Calculated properties

1. Ag in Fm-3m, no. 225, (111) face, 7.2 Å thick: DFT-LDA E_vac − EF 5.02 eV [measured: work function = 4.6 eV (single crystal, (111) face, UPS secondary electron cutoff)]